Computed values

Within HSE06 hybrid DFT, Pb on the Al site (site 1 of 2) in Al3Ni9C in P4/mmm (Pb doping level: 16.7%) (remark: doubtful: the average over energy may be far from the value at the Fermi level itself, and can even change the other way) is found to have a density of states N(E) averaged over approximately EF ± 0.4 eV of 0.363 states/eV per atom.
The (110) surface of Zr4Ag in I4/m (10.0 Å film) was studied in r2SCAN meta-GGA, where its surface formation energy equals 2.23 J/m2.
Within GGA-PBEsol, neutral antisite Pd on the Mo sublattice in Pd9MoMg2 in P4/mmm (periodic cell with 48 atoms) is found to have a density of states N(E) averaged over approximately EF ± 0.4 eV of 0.836 states/eV per atom.
Within HSE06 hybrid DFT, In substituting for Pb (site 2 of 2) in MgPb2SSe2 in Imm2 (10% In) is found to have a calculated largest spacing between adjacent energy levels near the Fermi level of 0.575 eV and a calculated E_LUMO − E_HOMO of 0.000 eV.
Within r2SCAN meta-GGA, Cs2InBr3Cl2 in Cm is found to have a volume per atom of 39.8 A^3/atom.
Within optPBE-vdW, SnHf4C2Se (11-20) in P-6m2 (film 8.4 angstroms in thickness) (remark: doubtful: it includes the strain energy of another functional's geometry) is found to have a surface formation energy of 2.10 J/m2.
Within r2SCAN+D3(BJ)-ATM, Zn4MgSe4Te (010) in Imm2 (film 6.1 angstroms in thickness) (remark: doubtful: it includes the strain energy of another functional's geometry) is found to have a surface formation energy of 0.54 J/m2.
W2Sn2TeS7 in P1 was studied in rVV10, where its E_form equals -0.36 eV atom⁻¹.
Within GGA-PBEsol, TaHf5C6 in C2/m is found to have a bulk modulus B0 of 265 GPa.
The (110) surface of LaScGa2 in Fm-3m (7.5 Å film) was studied in GGA-PBEsol, where its density of states N(E) averaged over approximately EF ± 0.2 eV equals 1.297 states/eV per atom.
Ta2Hf2Se7Te in Pm was studied in HSE06+D3(BJ), where its density of states N(E) averaged over approximately EF ± 0.4 eV equals 0.297 states/eV per atom.
A neutral Ir-on-In antisite (12-fold site) in Sc2IrPtIn4 in Amm2 (24-atom cell) was studied in r2SCAN meta-GGA, where its density of states N(E) averaged over approximately EF ± 0.4 eV equals 0.462 states/eV per atom.
Within r2SCAN+D3(BJ)-ATM, Li on the Mg site (site 1 of 2) in InMoMg2O6 in R3 (1/8 substitution) is found to have a net spin magnetic moment per cell of 3 μB and a maximum local spin moment of 0.519 μB.
Within HSE12, W on the Mo site (next to 2 Mo and 6 Ta) in Mo5Ta3 in P4/mmm (1/20 substitution) is found to have a density of states N(E) averaged over approximately EF ± 0.4 eV of 0.427 states/eV per atom.
Within r2SCAN+D3(BJ), a neutral Rh interstitial in SrRhGe2Si in I4mm (25-atom cell, from the pure elements) (remark: doubtful: it includes the strain energy of another functional's geometry) is found to have an energy of formation of 0.73 eV.
Within r2SCAN+rVV10, a sheet of Te2O3F2 in P-1 (2 layers) is found to have a cleaving energy of 0.60 J/m2.